Computed values

SevenNet-0 (machine-learned potential) gives IrCo3 (#12) a formation energy of 0.03 eV per atom.
DFT-LDA gives MgCd2HgS4 (I-42m) (remark: doubtful: it includes the strain energy of another functional's geometry) a formation energy of -0.78 eV per atom.